* Mo(110) with one threefold-site O atom per two top-layer Mo atoms (2×1 periodicity), surface Mo atom (bonded to H, O and 10 Mo; 1.1 Å below the adsorbate-free surface's top heavy atom) beside intact adsorbed SiH3(NiPr2), 0.89 nm⁻² coverage: r²SCAN ΔSCF on r²SCAN+rVV10 geometries (remark: its lab check passed, but had no case like this; at best metastable, as a reacted form is lower) core-level Mo 3d5/2 binding energy (from the Fermi level, calibrated to one measured line) 228.03 eV, core-level Mo 3d5/2 binding-energy shift (relative to the substrate's own line) 0.13 eV, initial-state part of the Mo 3d5/2 shift (relative to the substrate's own line) 0.26 eV, final-state (screening) part of the Mo 3d5/2 shift (relative to the substrate's own line) -0.13 eV